Ti$_{3}$Br$_{7}$Cl (#8); HSE; theoretical bandgap 1.1 eV